* Mg9PdSi10P20 (P1, No. 1): r²SCAN volume 20.6 Å³ per atom
* PbSn2O6 (P4_2/mnm, No. 136): DD-r2SCANH with spin-orbit coupling DD-r²SCANH direct–fundamental gap difference Eg,dir − Eg 0.00 eV